{"formula": "Cu2GeTe3", "sg": "Imm2", "case": "dilute B solute on Ge's site", "xc": "r2SCAN+rVV10", "dissolution energy at saturation [eV]": 0.79, "change in volume on solute incorporation [Å³ per solute atom]": -25.5}
{"formula": "L12 Fe3Ga", "case": "dilute-limit Zr incorporation", "xc": "r2SCAN", "remark": "it replaces Fe", "dissolution energy at saturation [eV]": 2.06, "change in volume on solute incorporation [Å³ per solute atom]": 12.1, "magnetic moment m of the solute [μB]": -0.5}
{"formula": "Cr2AlC MAX phase", "case": "dilute-limit P incorporation", "xc": "r2SCAN", "remark": "it replaces Al", "dissolution energy at saturation [eV]": 1.19, "change in volume on solute incorporation [Å³ per solute atom]": -3.6}
{"formula": "V2B3", "sg": "Cmcm, orthorhombic", "case": "dilute-limit Al incorporation", "xc": "r2SCAN", "remark": "it replaces V", "dissolution energy at saturation [eV]": 0.52, "change in volume on solute incorporation [Å³ per solute atom]": 0.9}
{"formula": "rocksalt ZrC", "sg": "Fm-3m, cubic", "case": "dilute-limit Si incorporation", "xc": "r2SCAN", "remark": "it replaces C", "dissolution energy at saturation [eV]": 2.59, "change in volume on solute incorporation [Å³ per solute atom]": 11.9, "binding energy Eb of the most strongly bound adjacent solute–vacancy pair [eV]": 0.08}
{"formula": "inverse Heusler Fe2CoGe", "case": "dilute-limit Ru incorporation", "xc": "r2SCAN", "remark": "it replaces Fe", "dissolution energy at saturation [eV]": 0.27, "change in volume on solute incorporation [Å³ per solute atom]": 3.8, "magnetic moment m of the solute [μB]": 0.1}
{"formula": "LaFe9Si4", "sg": "I4/mcm, tetragonal", "case": "dilute-limit As incorporation", "xc": "r2SCAN", "remark": "it replaces Si", "dissolution energy at saturation [eV]": 2.01, "change in volume on solute incorporation [Å³ per solute atom]": 4.7}
{"formula": "Pt2Si", "sg": "I4/mmm", "case": "dilute P solute", "xc": "r2SCAN", "remark": "it replaces Si", "dissolution energy at saturation [eV]": 0.61, "change in volume on solute incorporation [Å³ per solute atom]": 0.1}
{"formula": "hexagonal Ta2N", "sg": "P-31m, trigonal", "case": "dilute F_N center", "xc": "r2SCAN", "dissolution energy at saturation [eV]": 3.72, "change in volume on solute incorporation [Å³ per solute atom]": 5.0}
{"formula": "Heusler Co2FeGe", "sg": "Fm-3m", "case": "dilute P solute", "xc": "r2SCAN", "remark": "it replaces Ge", "dissolution energy at saturation [eV]": 0.69, "change in volume on solute incorporation [Å³ per solute atom]": -1.9}
{"formula": "BaAg2Sn2", "sg": "I4/mmm, tetragonal", "case": "dilute-limit As incorporation", "xc": "r2SCAN", "remark": "it replaces Sn", "dissolution energy at saturation [eV]": 0.32, "change in volume on solute incorporation [Å³ per solute atom]": -9.3}
{"formula": "W5Si3", "sg": "I4/mcm, tetragonal", "case": "dilute-limit Ni incorporation", "xc": "r2SCAN", "remark": "it replaces Si", "dissolution energy at saturation [eV]": -0.12, "change in volume on solute incorporation [Å³ per solute atom]": -0.6}